Simulation summary

triclinic C₁₈H₂₀O [P1̄] by r2SCAN+rVV10 → atomic volume 9 Å³/atom